Calculated properties

Compound, System, Theory, Remark, Result
"a-InGaZnO4 (low density, 5.53 g/cc)", "O atom (bonded to 1 In and 2 Ga; to 2 In and 2 Ga without the defect; 2.56 Å from the defect) at an O vacancy holding two H (charge 0; as two H on metals; the missing O was bonded to 2 In, 1 Ga and 1 Zn; nearest metals Ga at 1.7 Å, Zn at 2.1 Å, In at 2.5 Å, In at 2.8 Å and Ga at 2.9 Å)", LAK on r2SCAN geometries, such values missed their lab check; a learned potential made the glass, NQCC C_Q for ¹⁷O -2.84 MHz
gas-phase dissociation SiMe2I → SiMe2 + I, -, B2GP-PLYP-D3(BJ)//ωB97X-D3(BJ), not checked against measurements, ΔE_diss(0 K) 2.42 eV